Task: estimate the r2SCAN meta-GGA result for the polar Pca2₁ phase of Hf0.25Zr0.75O2 with 6.25 cat.% Ba and compensating vacancies on 3.12% of O sites (unstressed, disorder represented by a single Zr23Hf7Ba2O62 quasirandom cell) (remark: not checked against measurements).
Answer: Hill-averaged bulk modulus 175 GPa and Hill-averaged shear modulus 91 GPa